gas-phase ion-pair formation e⁻ + Rh(OMe)3 → Rh(OMe)2⁻ (rearranged) + OCH3⁺ (rearranged) + e⁻ by ωB97M-V//ωB97X-D3(BJ) (remark: not checked against measurements; unsure, as CCSD(T) disagrees) -> reaction threshold energy from thermochemistry at 0 K 7.42 eV
gas-phase dissociative ionization e⁻ + 1,3,5-C6H3F3 → C6H3F2⁺ (SMILES Fc1c[c]cc(F)c1) + F + 2 e⁻, parent molecule: 1,3,5-trifluorobenzene by B2GP-PLYP-D3(BJ)//ωB97X-D3(BJ) (remark: this method's mean absolute error is over its lab check's limit) -> reaction threshold energy from thermochemistry at 0 K 14.29 eV
gas-phase reaction e + Te(SiH3)Cl → Te(SiH3) + Cl⁺ + 2e by PBE0-D3(BJ)//ωB97X-D3(BJ) (remark: not checked against measurements) -> reaction threshold energy from thermochemistry at 0 K 15.51 eV
gas-phase dissociative electron attachment e⁻ + AlMe(SiH3) → Al(SiH3) + CH3⁻ by ωB97M-V//ωB97X-D3(BJ) (remark: not checked against measurements) -> reaction threshold energy from thermochemistry at 0 K 1.92 eV
dissociative ionization of gaseous Sn(OH) by electron impact yielding Sn⁺ + OH + 2 e⁻ by B2GP-PLYP-D3(BJ)//ωB97X-D3(BJ) (remark: not checked against measurements) -> reaction threshold energy from thermochemistry at 0 K 10.79 eV
gas-phase dissociative electron attachment e⁻ + SiMe2(nPr) → SiMe2⁻ + nPr by PBE0-D3(BJ)//ωB97X-D3(BJ) (remark: not checked against measurements) -> reaction threshold energy from thermochemistry at 0 K 2.09 eV
SiClI2 + F⁻ channel of DEA to gaseous SiFClI2 by CCSD(T)//ωB97X-D3(BJ) (remark: not checked against measurements) -> reaction threshold energy from thermochemistry at 0 K 2.99 eV
gas-phase dissociative electron attachment e⁻ + SiCl(NMe2)2 → Si(NMe2)2 + Cl⁻ by B2GP-PLYP-D3(BJ)//ωB97X-D3(BJ) (remark: not checked against measurements) -> reaction threshold energy from thermochemistry at 0 K -0.61 eV
the gas-phase dissociative ionization e⁻ + IrCp(CNMe) → Ir(CNMe) + Cp⁺ + 2 e⁻, CNMe: methyl isocyanide by ωB97M-V//ωB97X-D3(BJ) (remark: not checked against measurements; a ground state's spin is unsure) -> reaction threshold energy from thermochemistry at 0 K 11.48 eV
H atom elimination from SiHFClBr upon gas-phase electron capture to leave the SiFClBr⁻ anion by r2SCAN-D4//ωB97X-D3(BJ) (remark: not checked against measurements) -> reaction threshold energy from thermochemistry at 0 K 1.06 eV
the gas-phase dissociative electron attachment e⁻ + Al(SiCl3)Cl2 → Al(SiCl3)Cl + Cl⁻ by ωB97M-V//ωB97X-D3(BJ) (remark: not checked against measurements) -> reaction threshold energy from thermochemistry at 0 K 1.38 eV
the gas-phase dissociative electron attachment e⁻ + NEt3 → CH3CHN(CH2CH3)2 + H⁻, parent molecule: triethylamine by PBE0-D3(BJ)//ωB97X-D3(BJ) (remark: not checked against measurements) -> reaction threshold energy from thermochemistry at 0 K 3.03 eV